1. RbCrS2 in R3m, -1% biaxial strain in the (10-10) plane: revTPSS net spin moment 0.8 μB/atom
2. CaCdSe2 in P4/mmm: vdW-DF-cx computed electronic band gap 0.0 eV
3. MgZrNi2 in P4/mmm: SevenNet-l3i5 (machine-learned potential) lowest zone-centre optic mode frequency (negative when imaginary) 113.4 cm-1
4. MgIn2SnO6 in R3, uniaxially strained by +1% along [1-100]: HSE06 computed direct band gap 3.475 eV
5. tantalum mononitride in Cmcm: HSE06 computed electronic band gap 0.0 eV; vs experimental value: TaN (ε, hexagonal B35): band gap = 0 eV (a metal, no gap)
6. CdSn2As2 in R-3m: r2SCAN+rVV10 lowest zone-centre optic mode frequency (negative when imaginary) 66.28 cm-1
7. MgYPd2 in Fm-3m: LAK computed electronic band gap 0.0 eV
8. ScGaN2 in P3m1: DD-r2SCANH computed direct band gap 3.675 eV
9. Sc3Au2Zn in P4/mmm: HSE06 heat of formation -0.7 eV/atom
10. MgLaRh4 in F-43m: optB88-vdW computed electronic band gap 0.0 eV
11. Ta2Cu2Si2AsP in P4mm: PET-OMat-S (machine-learned potential) C44 25.59 GPa, Poisson's ratio ν_H in the Hill approximation 0.362, longitudinal acoustic velocity (polycrystalline average) 4.830 km s⁻¹, transverse sound velocity v_t of the polycrystalline aggregate 2.247 km s⁻¹, elastic Debye temperature θ_D 307.5 K
12. alpha-tin in Fd-3m, biaxially strained by +4.5% in the (001) plane, cell otherwise fixed: r2SCAN density of states within about 0.2 eV of the Fermi energy 0.076 states/eV per atom, E(ε) − E(0) 38.64 meV atom⁻¹, average in-plane stress (σ_xx + σ_yy)/2 (tensile > 0) 3.477 GPa